Computed values

Compound; Space group; Method; Result
TiCrAs; P-62m; the learned potential PET-OMATPES (at r²SCAN's structures); "MLIP formation energy -0.741 eV per atom; MLIP-predicted E(compound) − E(mixture of competing compositions) -41 meV atom⁻¹; MLIP pressure at the DFT cell -0.6 GPa"
hexagonal MnNiGa; P63/mmc; the learned potential PET-OMATPES (at r²SCAN's structures); "MLIP formation energy -0.413 eV per atom; MLIP pressure at the DFT cell 0.7 GPa"